Simulation summary

crystal & space group & case & theory & remark & result & experiment \\
\hline
Ge4InN7Sr & P63mc & - & a fit to the RPA's screening (on r2SCAN's bands) & - & inverse range of the screening 1.39 Å⁻¹ & - \\
Hf-Cu-Sn compound Hf5CuSn3 & P63/mcm & - & r2SCAN & - & magnetic moment 0.00 μB per atom & - \\
CoHf3Pt2Sb2Sn & Imm2 & - & r2SCAN & - & bulk modulus 148 GPa & - \\
K4S2Se2Si & P21212 & - & r2SCAN+rVV10 & - & magnetic moment 0.00 μB per atom & - \\
Na3Ca2Th3F18 (sodium calcium thorium fluoride) & I-43m & - & r2SCAN+rVV10 & - & magnetic moment 0.00 μB per atom & - \\
LiTaAl2 & P4/mmm & - & PBEsol & - & theoretical band gap 0.00 eV & - \\
B4H20K2MgN4 & I41/a & - & r2SCAN & - & formation energy -0.45 eV per atom & - \\
GeSi3C4 & P63mc & - & r2SCAN & - & formation energy -0.12 eV per atom & - \\
chalcopyrite-ordered As2GaIn & - & - & HSE06 & - & theoretical least direct gap 0.77 eV; theoretical band gap with spin-orbit coupling 0.66 eV & Ga0.5In0.5As (alloy): band gap = 0.8 eV (polycrystal, 100 K, direct, n = 5e16 to 2.5e18 cm-3, photoconductivity); Ga0.5In0.5As (alloy, F-43m): band gap = 0.81 eV \\
As27B26Ga & F-43m & - & r2SCAN & - & magnetic moment 0.00 μB per atom & - \\
Nb2F5 & Im-3m & - & r2SCAN & - & formation energy -3.04 eV per atom & - \\
LuTi2O5F & Pnma & - & HSE06 & - & magnetic moment 0.00 μB per atom & - \\
PbO2 (lead oxide) & P2/m & - & r2SCAN & - & mean surface energy of the equilibrium shape 0.52 J/m²; flatness of the equilibrium shape 1.07; elongation of the equilibrium shape 1.68; formation energy of a 5 nm particle -0.802 eV per atom & - \\
Rb3TlSn4O6 & R3 & - & r2SCAN & - & formation energy -1.44 eV per atom & - \\
LaNb7S16 & Pmma & element: La & a learned potential, harmonic, on a structure that the potential relaxed and DFT didn't & - & lowest optical phonon at Γ (negative if imaginary) by a learned potential -56 cm⁻¹; highest phonon at Γ without the LO shift by a learned potential 407 cm⁻¹; lowest phonon among the waves that double the cell (negative if imaginary) by a learned potential -56 cm⁻¹; most imaginary phonon (negative, or 0 if there is none) by a learned potential -56 cm⁻¹; top of the phonon spectrum by a learned potential 407 cm⁻¹ & - \\
Sc4Nb4F27 (scandium niobium fluoride) & P-1 & - & r2SCAN & the magnetic order is undecided & largest atomic moment 0.77 μB; magnetisation 0.02 T; lead of parallel spins over the best other order -0.7 meV per magnetic atom & - \\
Tc-Ni-Ru compound Tc2NiRu & Cmcm & (110) surface plane, without spin polarization & r2SCAN & - & surface energy 2.83 J/m² & - \\
Cu2MgGeO4 & C2/m & - & r2SCAN & - & volume 10.9 Å³ per atom & - \\
Mg-Ru-Ga compound MgRu8Ga23 & Cm & - & r2SCAN & - & density 7.19 g/cm³; energy above competing phases 88 meV/atom; cohesive energy 3.98 eV/atom; states at Fermi level 0.26 per eV per atom & - \\
Sc-Zr-Ni compound ScZr2Ni2 & C2/m & - & r2SCAN & - & formation energy -0.35 eV per atom & - \\
Re4TcC3 (rhenium technetium carbide) & P-6m2 & - & r2SCAN & - & shear modulus 270 GPa; Young's modulus 667 GPa & - \\
Fe-Cu-Al compound Fe3CuAl4 & P4/mmm & - & r2SCAN & - & shear modulus 86 GPa; Young's modulus 214 GPa & - \\
ReAlGe (rhenium aluminum germanide) & P4/nmm & H_i defect & r2SCAN & - & volume that one added H atom takes up 2.9 Å³; change of the cell's net moment with one H atom added 0.00 μB & - \\
Be7Ge7N16NaP & P1 & - & r2SCANh & - & volume 9.4 Å³ per atom & - \\